Within rev-vdW-DF2, an ordered monolayer of the amine C4H11N (R-NH2 → RNH2*, R = butyl) on unmodified copper (111) (remark: this kind of calculation missed its lab check; at one density or more, not every molecule is bonded to the surface) is found to have a surface density that minimises the energy per adsorbed molecule (3.64, 4.55 and 5.21 compared) of 3.64 molecules/nm².